Calculated properties

compound	symmetry	functional	remark	result
Na3ClF2	P-3m1	PET-MAD-S 1.6 (machine-learned potential)	-	bulk elastic modulus 41 GPa
Sc2S3	R-3c	PET-OMAD-S (machine-learned potential)	without LO-TO splitting	highest phonon wavenumber at q = 0 (without LO–TO splitting) 344 cm⁻¹
CaPtNiSi2	I-4m2	HSE06	-	bulk elastic modulus 118 GPa
triclinic AsSe5F	P1, #1	HSE06+D3(BJ)	-	computed bandgap 1.66 eV